DFT results

PBEsol gives the band of the antisymmetric C-H stretch of CH3 bonded to Si (18 modes per cell) on amorphous SiO2 with 2.1 OSiMe3 and 2.1 OH per nm² (1.5 nm² cell) (remark: not checked against measurements; one small patch, and a learned potential made the glass) an infrared intensity (per cell, field normal to the surface) of 14 km/mol.